Calculated properties

crystal & symmetry & case & theory & remark & substitution energy [eV] \\
\hline
ScCu5Sn2 & P4/mmm & Y_Sc center, 1 out of 4 & vdW-DF2 & doubtful: it includes the strain energy of another functional's geometry & -0.14 \\
MoO3-II & P21/m & Cr_Mo center, 1 out of 8 & r²SCAN-L & doubtful: it includes the strain energy of another functional's geometry & 2.38 \\